Calculated properties

Within DFT (PBEsol), TiIr2RhAl4 (space group R-3m, #166) (remark: not the ground state) is found to have a bulk modulus of 196 GPa. Within DFT (PBEsol), GdCoSi3 (space group Fmm2, #42) is found to have a bulk modulus of 132 GPa. Within MACE-MPA-0 (machine-learned potential), Zn3Al3Ga2 (space group R-3m, #166) is found to have a bulk modulus of 64 GPa. Ta3W2Mo (space group P3m1, #156) was studied in EAM (force field), where its bulk modulus equals 238 GPa. BaAgO2 (space group Cmmm, #65) was studied in MACE-MPA-0 (machine-learned potential), where its bulk modulus equals 75 GPa. Rh2Ni2AsP (space group P4mm) was studied in PET-OMat-S (machine-learned potential), where its bulk modulus equals 207 GPa. Within SevenNet-0 (machine-learned potential), Ta2Nb3Ru (space group Cmmm) is found to have a bulk modulus of 199 GPa. Within SevenNet-l3i5 (machine-learned potential), TaNiAl2 (space group P4/mmm, #123) is found to have a bulk modulus of 138 GPa.